DFT results

Q: What does r²SCAN give for Al$_{8}$Si (I4/mmm, No. 139)?
A: The ρ$_{calc}$ is 2.88 g/cm^3, the formation energy with respect to competing phases is 64 meV atom⁻¹, the cohesive energy is 3.65 eV/atom and the Fermi-level density of states is 0.38 per eV per atom.

Task: estimate the HSE06+D3 result for InSb$_{3}$S$_{6}$ (R3m, No. 160).
Answer: ω$_{max}$(Γ) in HSE06 without LO-TO splitting 309 cm⁻¹, relative contribution of the most intense peak to the total infrared intensity at the HSE06 level 80 %, maximum IR mode intensity calculated with HSE06 8551 km/mol per formula unit, total IR intensity per unit volume (HSE06) 47.25 km/mol per Å³ and position of the strongest IR peak (HSE06) 92 cm⁻¹

Task: estimate the r²SCAN result for the (211) surface of Ta2Si (I4/mcm).
Answer: surface energy 2.7 J m-2

Q: What does r2SCANh give for TiMoN2 (P-6m2) (no spin)?
A: The E$_{f}$ is -1.1 eV/atom.

Task: estimate the derived from AMSET without the carriers' screening of phonons (r2SCAN's bands fitted to HSE06's, with spin-orbit coupling), and from the phonons' Boltzmann equation (r2SCAN+rVV10) result for PbSnTe$_{2}$ (R$\bar{3}$m, No. 166).
Answer: maximum n-type thermoelectric figure of merit at 600 K (κ$_{L}$ scaled from 300 K) 0.556

Task: estimate the r²SCAN result for Er$_{3}$GaS$_{6}$ (Cmc2$_{1}$, No. 36).
Answer: E$_{f}$ -2.0 eV/atom

Task: estimate the HSE06 result for Cu$_{2}$Ga$_{2}$SeS$_{3}$ (C2, No. 5) (temperature: 300).
Answer: HSE06 κ$_{ph}$(300 K) along the crystallographic c axis from the Peierls–Boltzmann equation 8.32 W/(m·K)

Task: estimate the HSE06 with spin-orbit coupling result for SrSnTeO$_{6}$ (P312, No. 149).
Answer: electron density-of-states effective mass on the n side 0.44 m_e and theoretical minimum direct gap minus fundamental gap 0.13 eV

Experiment gives Bi2O3 (P21/c) a cohesive energy of 1735.6 kJ/mol (298 K, standard enthalpy of atomisation). Experiment gives Bi2O3 (bismite, P21/c) a density of 9200 kg/m³ (298 K).
Task: estimate the r2SCAN+rVV10 result for HP-bismuth(III) oxide.
Answer: ρ$_{calc}$ 9.99 g/cm^3, formation energy with respect to competing phases 27 meV atom⁻¹ and cohesive energy 4.05 eV/atom

Task: estimate the r²SCAN result for the (001) surface of Zr$_{2}$Ni$_{2}$P$_{3}$ (C2/m, No. 12) (spin-paired calculation).
Answer: workfunction 3.0 eV

Q: What does Boltzmann equation in r2SCAN+rVV10 give for MgZn$_{2}$Te$_{3}$ (Imm2, No. 44)?
A: The fractional contribution of intermode tunnelling to κ$_{ph}$ at T = 300 K from the phonon Boltzmann equation in r2SCAN is 0.65 %, the ratio of maximum to minimum directional lattice thermal conductivity at 300 K from the Boltzmann transport equation with the r2SCAN functional is 1.11, the r2SCAN BTE phonon thermal conductivity κ$_{ph}$ in the direction of poorest heat conduction at 300 K is 12.90 W/(m·K), the average frequency-normalised phonon linewidth at 300 K (Boltzmann transport, r2SCAN) is 1.06 % and the isotropically averaged lattice contribution to the thermal conductivity at 300 K (vdW-corrected r2SCAN) is 13.4 W/(m·K).

Q: What does r²SCAN give for RbCr$_{3}$S$_{5}$ (C2/m, No. 12)?
A: The volume is 20 Å³ per atom.

Task: estimate the r²SCAN result for Cu3Se2S (Cmcm).
Answer: ρ$_{calc}$ 5.69 g/cm^3, formation energy with respect to competing phases -6 meV atom⁻¹, cohesive energy 3.52 eV/atom and Fermi-level density of states 0.32 per eV per atom

Task: estimate the r²SCAN result for calcite-type TiBO3 (R-3c).
Answer: theoretical smallest direct gap 0.50 eV

Q: What does r2SCAN+rVV10 give for ordered BeSe$_{0.5}$S$_{0.5}$ (P$\bar{4}$m2, No. 115)?
A: The ρ$_{calc}$ is 3.41 g/cm^3, the formation energy with respect to competing phases is 16 meV atom⁻¹ and the cohesive energy is 4.46 eV/atom.

Q: What does r2SCAN+rVV10 give for MoRuBe (Ima2)?
A: The bandwidth of hyperbolic dispersion is 0.00 eV, the C*$_{ab}$ is 1, the lightness index L* is 82, the color coordinate a* is 1, the CIELAB yellow-blue coordinate b* is 0.0 and the minimum principal-axis plasma energy ħω_p,min is 2.86 eV.